Simulation summary

Electrons in Ga2SiTe in I-42d was studied in HSE06 with spin–orbit coupling, where its (PF/τ)_max (300 K) equals 23 ×10¹⁰ W/(m K² s), its (PF/τ)_max (600 K) equals 73 ×10¹⁰ W/(m K² s) and its (PF/τ)_max (900 K) equals 140 ×10¹⁰ W/(m K² s).